Compound; Space group; System; Method; Remark; Result
RuTi; Pm-3m; In on Ru's site, rich limits set by the pure elements or spontaneous vacancies, ignoring other compounds; RPBE on r2SCAN geometries; not checked against measurements; "In impurity formation energy in the Ru-rich limit, referenced to bulk In 2.28 eV; In impurity formation energy in the Ti-rich limit, referenced to bulk In 0.80 eV"
α-cristobalite SiO2(101) surface with 4.9 single silanol groups per nm²; -; band of the symmetric C-H stretch of CH3 bonded to N (6 modes per cell) at the reacting site after the step O-H* + HfCp(NMe2)3 → O-Hf(NMe2)3* + CpH, 1.6 nm² supercell; r2SCAN+rVV10; the product may have lower forms; "average bond length for the stretching mode 1.101 Å; k∥ (Cartesian, interatomic, along the bond) 27.4 eV/Å²"
N vacancy with added S near the interface of Si3N4 on the polar faces of GaN; -; d = 1.4 Å into GaN, interface 1: Ga-polar GaN(0001)/Si3N4; HSE; "one site in one model; shallow levels aren't counted"; charge state stable throughout the band gap of GaN 1 e
o-hafnium oxide; Pca21; pair made of Y at the Hf position and a H interstitial defect, charge -1, spin 1/2, about C1 symmetry, nucleus: O with 4 Hf at 2.12 to 2.25 Å and 1 H at 2.32 Å, 2.32 Å from the atom with the most spin; r2SCAN on HSE06 geometries; "this charge is never the stable one; the electron may be partly the host's own; in a test radical the isotropic part was over 25% off the all-electron value"; "¹⁷O isotropic hyperfine coupling constant -21.8 MHz; anisotropic part b of the ¹⁷O hyperfine interaction (A∥ = a_iso + 2b) -7.43 MHz"
clean Pt(111); -; ordered monolayer of the thiol C7H8S (R-SH → RS* + ½ H2, R = benzyl), grafting density 3.75 molecules/nm², 1 per simulation cell; rev-vdW-DF2; this kind of calculation missed its lab check; monolayer thickness d between the uppermost atoms of the uncoated substrate and of the molecules, neglecting H 6.2 Å
Al(CH3)2Cl2 adsorbed on Al/Ru-terminated RuAl(110); -; -; optB88-vdW//rev-vdW-DF2; "the same calculation in rev-vdW-DF2 missed its lab check; a bond is so stretched that an adsorbate may be little more than its pieces; some starts fell apart, so it may be short-lived"; ΔEf [Al(s), CH4(g), HCl(g), H2(g) reference] -3.05 eV
anatase-type TiO2 with Ti-site co-doping by 1 In and 1 P per 16 formula units; -; lowest-energy arrangement found, stress-free, space group Pm, axes of the ideal anatase cell with a ≤ b, single domain at 0 K, clamped strain; DFT-LDA; "the same calculation in r2SCAN+rVV10 missed its lab check; the cell is polar, so this may be a frozen ferroelectric's response"; "secant permittivity along a between ±1 MV/cm 55.2; Pa(1 MV/cm) − Pa(0) 4.80 μC cm⁻²; stored energy density at 1 MV/cm along a 2.31 J/cm³"
β-Ga2O3; C2/m; Be on Ga's site next to C on O's site, charge +1, at a 4-fold site of Ga, 4-fold site of Ga and a 3-fold site of O, C1 symmetry, local vibrational mode: the 3rd highest of 3, shared by the defect's Be and C; HSE06 at r2SCAN's lattice; its lab check passed, but had no case like this; harmonic frequency 1023 cm^-1
In-Ga-O in the amorphous phase (In:Ga at. ratio 1:1); -; nearest metal to an H on metal at an O vacancy holding two H (charge +2); LAK on r2SCAN geometries; "such values missed their lab check; a learned potential made the glass; some sites aren't minima in HSE06"; "mean absolute ⁷¹Ga quadrupolar coupling constant C_Q over 7 sites where that atom is Ga 18.8 MHz; ⁷¹Ga QCC magnitude (C_Q), min. of 7 sites where the metal is Ga 9.6 MHz; absolute ⁷¹Ga C_Q (highest of 7 sites where that metal is Ga) 26.2 MHz; 1σ site-to-site scatter of the unsigned ⁷¹Ga quadrupole coupling C_Q (e²qQ/h) for 7 sites where the atom in question is Ga 6.3 MHz"
SiC (polytype 3C, space group F-43m, dopant O, C-site dopant occupancy 3.12%, concentration 1.5×10²¹ cm⁻³); -; neutral dopants in a periodic supercell, lattice constants fixed at the undoped r2SCAN values, 3m site symmetry, without SOC; LAK on r2SCAN geometries; "not checked against measurements; another form is close in energy, and other methods may prefer it"; "valence-band shift ΔEv relative to the undoped crystal, aligned at the host cores -0.126 eV; unfolded weight at the valence band edge Ev 95 %; oxygen character of the valence band edge 0.9 %; conduction-band shift ΔEc relative to the undoped crystal, aligned at the host cores -0.176 eV; unfolded spectral weight of the conduction band minimum 96 %; O contribution to the conduction band minimum 1.5 %"
charge-compensated Al-doped tetragonal ZrO2 (P42/nmc) with Al on 12.5% of cation sites and vacancies on 3.12% of O sites; -; lattice-matched to the polar phase's (001) plane under 0% biaxial strain, own minimum-energy orientation, cation disorder from a single Zr28Al4O62 SQS; DFT-LDA; "not checked against measurements; the tetragonal cell is distorted, and is tetragonal only on average"; "shortest pseudocubic lattice parameter 4.984 Å; middle pseudocubic lattice parameter 5.015 Å; longest pseudocubic lattice parameter 5.170 Å"
(V, N) co-doped rutile TiO2 with 1 V replacing Ti and 1 N replacing O in 16 formula units; -; most stable ordering identified (Cm), optimized at zero stress, undistorted rutile axes labeled so that a ≤ b; DFT-LDA; "not checked against measurements; undoped rutile TiO2 comes out much too soft; includes local shifts around the defects"; "average polar displacement of Ti along a 0.007 Å; average Ti polar off-centering along b 0.007 Å; average polar displacement of Ti along c 0.037 Å"
reaction Co(iPr-dad)2* → Co(CH3CH(CH3)NCHCNCH(CH3)CH3)(iPr-dad)* + H* on Co/Si-terminated CoSi(100) precovered with 1.9 N(CH3)2 per nm²; -; 1.56 nm² cell, iPr-dad: 1,4-diisopropyl-1,4-diazabutadiene; harmonic transition-state theory on r2SCAN+rVV10//rev-vdW-DF2; "the same calculation in rev-vdW-DF2 missed its lab check on clean surfaces' barriers; the energy of spin polarization is rev-vdW-DF2's; any barrier to entering the layer is left out; the slab's lower magnetic state isn't used; may be too fast, as any rise to the separated fragments isn't counted"; log10 of the reactive sticking probability at 300 °C, assuming no blocking by the layer -2.0
vacant N site near the boundary between Al2O3 and Al0.25Ga0.75N(0001); -; 6.1 Å deep in Al0.25Ga0.75N from interface 2, the N-polar (000-1) face of Al0.25Ga0.75N in contact with Al2O3, coordinated by 1 Al and 3 Ga; r²SCAN; "one site in one model; the same calculation in HSE06 missed its lab check"; "U_eff (q = +2) -0.12 eV; U_eff (q = +1) 2.56 eV"
ZnO:V (P6₃mc) with [V] = 5.9×10²⁰ cm⁻³ (1.39% of Zn sites); -; neutral dopants in a periodic supercell, undoped r2SCAN lattice parameters, without SOC; TASK on r2SCAN geometries; not checked against measurements; "supercell magnetic moment per dopant atom 2.09 Bohr magnetons; local magnetic moment of V 1.97 Bohr magnetons; mag. moment on the atoms bonded to V -0.11 Bohr magnetons"
clean W(110); -; reaction NH3 → NH2* + H* (dissociative adsorption), surface cell area 1.13 nm²; r2SCAN+rVV10; this method missed its lab check on barriers; "energy barrier measured from the adsorbed state 0.86 eV; transition state energy with respect to the isolated reactants -0.48 eV; ΔE‡_rev 1.82 eV"
cubic scandium trialuminide; Pm-3m; Cl randomly substituted for Al, 16% of Al sites, equivalent to 12.0 per 100 total lattice sites; LDA on PBEsol geometries; many defects may have changed form on relaxing; Fermi-level DOS per atom 0.44 states/(eV atom)
Ti5Si3; P63/mcm; interstitial N next to a vacancy of Ti, vacancy on the 6g Ti site, in a hole beside the vacant site; r2SCAN + defect scattering theory; "not checked against measurements; only the initial slope, as a whole at.% may add far less; probably only metastable against splitting into two defects"; "orientationally averaged specific residual resistivity (dilute limit) 87.2 μΩ cm per at.%; Δρ0,a/c in the dilute limit 109 μΩ cm per at.%; dilute-limit defect resistivity per at.% for current along c 43.0 μΩ cm per at.%"
3C-silicon carbide; -; pair made of a H interstitial defect and a H interstitial defect, 3C polytype, charge 0, Cs symmetry, atom: the defect's H nearest to Si, with 1 Si as neighbours; r²SCAN; -; "on-site force constant along the stiffest axis (all other atoms fixed) 18.5 eV/Å²; on-site force constant along the intermediate principal axis (all other atoms fixed) 6.96 eV/Å²; on-site IFC (softest axis, other atoms fixed) 6.89 eV/Å²; ΔZPE (H − D, harmonic approximation) 89 meV"
polar orthorhombic HfO2 (No. 29) with Y on 12.5% of cation sites, filling adjacent cation planes perpendicular to the b axis one after another, and compensating vacancies on 3.12% of O sites; -; Hf28Y4O62 cell at its equilibrium lattice parameters; r2SCAN+rVV10; -; "volume/cation 33.73 Å³; average polar anion displacement relative to the fluorite structure 0.243 Å"
diamond cubic silicon; -; Cl interstitial defect, charge 0, spin 1/2, about C2 symmetry, nucleus: Cl with 2 Si at 2.17 Å, part of the defect, 2.17 Å from the atom with the most spin; r2SCAN on HSE06 geometries; "the cell is far too small for this state; sensitive to the k-mesh; the isotropic part lacks core polarization; in a test radical the isotropic part was over 25% off the all-electron value"; "Fermi contact term for ³⁵Cl 40.1 MHz; b(³⁵Cl) (with A∥ = a + 2b) -1.46 MHz"
cubic ordered Ga0.75Al0.25P; P-43m; Pd interstitial defect, chemically ordered alloy, growth conditions giving the lowest formation energy, Δμ(Pd) = -0.74 eV with respect to elemental Pd; r2SCAN with HSE06 band edges; "not converged with the cell's size; a lower state may be missing; not checked against measurements"; defect formation energy at the valence band maximum (q = +1) 1.91 eV
HCHO(ads) → HCO(ads) + H(ads) on Ru(0001) at an O precoverage of 11.8 nm⁻²; -; 1.02 nm² surface supercell; optB88-vdW//rev-vdW-DF2; "the same calculation in rev-vdW-DF2 missed its lab check on clean surfaces' barriers; the barrier may be too high, as the path starts above the reactants' lowest state; any barrier to entering the layer is left out"; Ea,app (from the gas-phase reactant) 0.25 eV
H in place of one Si atom 5.0 Å below the Si/Ti-terminated TiSi(210) surface; -; axes b < c < a, H sits at the side of the vacancy, whose formation is included; rev-vdW-DF2; this method missed its lab check on pure metals; replacement energy of Si by H, with ½ H2(g) as the H source and solid Si as the Si reservoir 1.84 eV